Calculated properties

Task: estimate the PBEsol result for RbAgInCl$_{6}$ [C2, no. 5].
Answer: lowest q = 0 optical phonon frequency ν$_{opt}$ (minus sign if imaginary) 38.58 1/cm

Q: What does PBEsol give for RuCoCu$_{2}$ [P4/mmm, no. 123]?
A: The lowest q = 0 optical phonon frequency ν$_{opt}$ (minus sign if imaginary) is 115.7 1/cm.

Task: estimate the PET-OMAD-S (machine-learned potential) result for Ga$_{3}$AlP$_{2}$Sb$_{2}$ [P3m1, no. 156].
Answer: lowest q = 0 optical phonon frequency ν$_{opt}$ (minus sign if imaginary) 38.19 1/cm

Task: estimate the PET-MAD-S 1.6 (machine-learned potential) result for Pt4ZnAl3 [I4/mmm].
Answer: lowest q = 0 optical phonon frequency ν$_{opt}$ (minus sign if imaginary) 49.44 1/cm

Task: estimate the PBEsol result for Ca$_{4}$BiTe$_{2}$Br [I4/mmm, no. 139].
Answer: lowest q = 0 optical phonon frequency ν$_{opt}$ (minus sign if imaginary) 48.70 1/cm

Task: estimate the PBEsol result for Co$_{4}$Cu [R$\bar{3}$m, no. 166].
Answer: lowest q = 0 optical phonon frequency ν$_{opt}$ (minus sign if imaginary) 86.29 1/cm

Task: estimate the PET-OMat-S (machine-learned potential) result for TaVRuAl [F$\bar{4}$3m, no. 216].
Answer: lowest q = 0 optical phonon frequency ν$_{opt}$ (minus sign if imaginary) 171.1 1/cm

Task: estimate the SevenNet-0 (machine-learned potential) result for Sc$_{2}$BiSbO$_{8}$ [Cmmm, no. 65].
Answer: lowest q = 0 optical phonon frequency ν$_{opt}$ (minus sign if imaginary) 99.32 1/cm